When the (100) surface of PtAu (P4/nmm) (11.2 Å film) is calculated with PBEsol, the average nearest-neighbor distance is 2.708 angstrom, the slab thickness between the outermost nuclei is 9.849 angstrom and the min. internuclear distance is 2.612 angstrom.

When a sheet of Cu2MoCl6 (R-3) (2 layers) is calculated with r2SCAN+D3(BJ), the average nearest-neighbor distance is 2.232 angstrom, the vertical distance between the top and bottom atoms is 8.699 angstrom and the average interlayer distance d is 5.805 angstrom.

When the (110) face of vanadium antimonide (V₅Sb₄) (No. 87) (20.7 Å thick film) is calculated with r²SCAN, the average nearest-neighbor distance is 2.641 angstrom, the slab thickness between the outermost nuclei is 18.76 angstrom and the min. internuclear distance is 2.496 angstrom.

When the (100) face of yttrium manganese germanide (YMn₂Ge₂) (No. 139) (5.8 Å thick film) is calculated with PBEsol, the average nearest-neighbor distance is 2.489 angstrom, the slab thickness between the outermost nuclei is 4.037 angstrom and the min. internuclear distance is 2.339 angstrom.

We ran PBEsol on a (101) film of thorium germanide (Th₂Ge) (≈12 Å thick, Ge → Sn substitution at the outermost Ge sites) and found that its average nearest-neighbor distance is 3.068 angstrom, its vertical distance between the top and bottom atoms is 10.08 angstrom and its nearest-neighbor distance between a substituted site and the rest of the film is 3.191 angstrom.

When the (010) surface of Zr3N2 (Immm) (9.0 Å film) is calculated with r²SCAN, the average nearest-neighbor distance is 2.222 angstrom, the slab thickness between the outermost nuclei is 6.893 angstrom and the min. internuclear distance is 2.167 angstrom.

We ran rVV10 on a sheet of VSn₂S₂Se₄ (No. 8) (1L) and found that its average nearest-neighbor distance is 2.566 angstrom, its vertical distance between the top and bottom atoms is 3.358 angstrom, its lattice constant a is 3.694 angstrom and its unit cell dimension b is 19.81 angstrom.

We ran r²SCAN on the (010) face of tantalum vanadium carbide (TaV₅C₆) (No. 12) (13.3 Å thick film) and found that its average nearest-neighbor distance is 2.028 angstrom, its slab thickness between the outermost nuclei is 11.98 angstrom and its min. internuclear distance is 1.939 angstrom.

When the (100) face of AgSbS₂ (No. 99) (5.5 Å thick film) is calculated with r²SCAN, the average nearest-neighbor distance is 2.459 angstrom, the slab thickness between the outermost nuclei is 3.149 angstrom and the min. internuclear distance is 2.375 angstrom.

When the (010) face of magnesium zinc oxide (MgZn₃O₄) (No. 63) (7.8 Å thick film) is calculated with r²SCAN, the average nearest-neighbor distance is 1.889 angstrom, the slab thickness between the outermost nuclei is 6.835 angstrom and the min. internuclear distance is 1.502 angstrom.

We ran r2SCAN+rVV10 on a sheet of CrGe₂F₆ (No. 2) (1L) and found that its average nearest-neighbor distance is 1.869 angstrom, its vertical distance between the top and bottom atoms is 4.421 angstrom, its lattice constant a is 4.706 angstrom and its unit cell dimension b is 4.844 angstrom.

When a (001) film of intermetallic MoNi₂ (≈11 Å thick, Ni → Co substitution at the outermost Ni sites) is calculated with PBEsol, the average nearest-neighbor distance is 2.503 angstrom, the vertical distance between the top and bottom atoms is 8.866 angstrom and the nearest-neighbor distance between a substituted site and the rest of the film is 2.519 angstrom.

When the (110) face of intermetallic Mg₃Sc₄Rh (No. 123) (6.9 Å thick film) is calculated with r²SCAN, the average nearest-neighbor distance is 2.945 angstrom, the slab thickness between the outermost nuclei is 4.696 angstrom and the min. internuclear distance is 2.600 angstrom.

We ran r²SCAN on the (001) face of intermetallic Pd₃AuCu (No. 15) (6.7 Å thick film) and found that its average nearest-neighbor distance is 2.697 angstrom, its slab thickness between the outermost nuclei is 4.634 angstrom and its min. internuclear distance is 2.655 angstrom.

When the (010) face of lutetium tungsten oxide (LuWO₄) (No. 13) (16.4 Å thick film) is calculated with r²SCAN, the average nearest-neighbor distance is 1.941 angstrom, the slab thickness between the outermost nuclei is 15.55 angstrom and the min. internuclear distance is 1.809 angstrom.

When the (010) face of hafnium palladium silicide (HfPdSi) (No. 11) (5.8 Å thick film) is calculated with r²SCAN, the average nearest-neighbor distance is 2.534 angstrom, the slab thickness between the outermost nuclei is 4.181 angstrom and the min. internuclear distance is 2.407 angstrom.